Compound & Symmetry & Functional & Cell parameter a [Å] & c-axis lattice parameter [Å] & Calculated density [g cm⁻³] & Mean nearest-neighbour distance [Å] \\
\hline
rhombohedral Sc3GaAl4N8 & No. 166 & GGA-PBE & 6.049 & 14.83 & 4.501 & 2.103 \\